Task: estimate the RPBE//rev-vdW-DF2 result for CH$_3$C(CH$_3$)O* + O* -> CH$_3$C(CH$_2$)O* + OH* on Ru (0001) (remark: not checked against measurements).
Answer: ΔE$_r$ (each adsorbed species calculated separately) 0.18 eV

Task: estimate the r2SCAN+rVV10//rev-vdW-DF2 result for the elementary step Mo(NH$_2$)Cl* → Mo(NH$_2$)* + Cl* on β-Mo$_2$N(001) (Mo/N termination) (remark: this method puts whole depositions too far uphill; the program warned about an electronic state).
Answer: ΔE$_r$ (each adsorbed species calculated separately) 0.63 eV

Task: estimate the RPBE//rev-vdW-DF2 result for CHCOH* → CHCO* + H* on Cu(111) (remark: not checked against measurements).
Answer: ΔE$_r$ (each adsorbed species calculated separately) -0.33 eV

Task: estimate the r2SCAN+rVV10//rev-vdW-DF2 result for the Mo(110) surface reaction step Al(CH$_3$)$_3$(s) + MoCl$_4$(s) → Al(CH$_3$)$_3$Cl(s) + MoCl$_3$(s), with (s) denoting an adsorbed surface species (remark: this method puts whole depositions too far uphill; a pose with a barely broken bond is lower).
Answer: ΔE$_r$ (each adsorbed species calculated separately) 1.61 eV

Task: estimate the ωB97M-V//r2SCAN+rVV10 result for the reaction EtOH → OEt* + H* (by O-H scission; EtOH = ethanol) on hydroxylated monoclinic ZrO2(-111), with 4.5 bridging OH per nm² (1.33 nm² cell) (remark: not checked against measurements).
Answer: final-state energy with products adsorbed, relative to reactants at infinite separation -0.97 eV

Q: What does optB88-vdW//r2SCAN+rVV10 give for the reaction SiMe2(NMe2)2 → SiMe2(NMe2)* + NMe2* (SiMe2(NMe2)2 = bis(dimethylamino)dimethylsilane) on amorphous TiO$_2$ with 4.1 OH/nm² (slab cell with a surface area of 1.46 nm²) (remark: not checked against measurements; one patch of a glass that a learned potential made)?
A: The annealed-surface reaction energy, separated reactants to adsorbed products is -1.59 eV.

Q: What does HSE06-D3(BJ)//r2SCAN+rVV10 give for the etch step F(g) → F (on the site's own Si), with the surface's Ge-Si (the named bond) parted (the first reaction of F• near the Si-Ge dimer bond of (*Ge)2(*GeF)SiF) on Si$_{0.5}$Ge$_{0.5}$(100)-(2×1) with its dimer atoms each bearing one F (Si site with initial d(Si–F) = 1.59 Å and d(Si–Ge) = 2.38, 2.39, 2.46 Å, 1.22 nm² supercell) (remark: not checked against measurements; one random arrangement of the alloy)?
A: The reaction energy with the separated reactants as the zero of energy is -4.19 eV.

Q: What does rev-vdW-DF2//r2SCAN+rVV10 give for the reaction SiH2I2(g) → SiH2I* + I* (dissociative adsorption; the two halves go to neighbouring atoms of two dimers in one row) at whichever two nearby dimer atoms give the lowest path (bare Si and bare Si) on clean Si(001)-(2×1) (lateral cell area of 2.36 nm²) (remark: not checked against measurements; a state with two lone dangling bonds may have a lower, spin-polarized form)?
A: The reaction energy with the separated reactants as the zero of energy, to the product is -2.56 eV.

Q: What does rev-vdW-DF2//r2SCAN+rVV10 give for the reaction Ge-H* + BCl3 → Ge-BCl2* + HCl on Ge(100)-2×1:H, with a single H on every dimer atom (slab cell with a surface area of 1.28 nm²) (remark: not checked against measurements)?
A: The final-state energy with products adsorbed, relative to reactants at infinite separation is 0.30 eV, the ΔE$_{rxn}$ (separated reactants → separated products) is 0.47 eV and the gaseous product desorption energy is 0.17 eV.

Task: estimate the HSE06-D3(BJ)//r2SCAN+rVV10 result for the reaction MoF6 → MoF5* + F* at a full inhibitor layer of acetic acid (bound by AcOH + NH2* → C2H3O2* + NH3; 4.3 per nm²) on a-Si$_3$N$_4$ with an areal density of 4.3 per nm² for NH$_2$ and 4.3 per nm² for NH (slab cell with a surface area of 1.16 nm²) (remark: not checked against measurements; its edge-sharing tetrahedra may be unusually reactive; one patch of a glass that a learned potential made; the slab has a lower form).
Answer: final-state energy with products adsorbed, relative to reactants at infinite separation -0.95 eV

Task: estimate the RPBE//rev-vdW-DF2 result for formation of cyclo[CCCH$_2$CHCHCCH$_2$CH]* and H* from cyclo[CCCH$_2$CHCHCHCH$_2$CH]* on the Rh(111) facet (remark: not checked against measurements).
Answer: ΔE$_r$ (each adsorbed species calculated separately) 0.13 eV

Task: estimate the ωB97M-V//r2SCAN+rVV10 result for the reaction HfCl4 → HfCl3* + Cl* at a full inhibitor layer of HCOOH (bound by HCOOH + OH* → CHO2* + H2O; 6.7 per nm²), less one molecule per cell, on amorphous HfO$_2$ with 6.7 OH/nm² (slab cell with a surface area of 1.19 nm²) (remark: not checked against measurements; one patch of a glass that a learned potential made; other bonds change too).
Answer: final-state energy with products adsorbed, relative to reactants at infinite separation -2.03 eV